crystal & symmetry & functional & remark & formation energy [eV per atom] & expt. \\
\hline
ScInAl2N4 & R-3m, #166 & PET-MAD-S 1.6+D3(BJ) (machine-learned potential) & - & -1.26 & - \\
beta-SbO2 & C2/c & r2SCAN & - & -1.57 & Sb2O4 (phase not stated): formation enthalpy -895 kJ/mol, or -1.55 eV/atom (298 K) \\
La12AlGaAs2 & I4/mmm, #139 & PBE & - & -0.39 & - \\
In2Te2S & Cm, #8 & PBEsol & doubtful: it includes the strain energy of another functional's geometry & -0.30 & - \\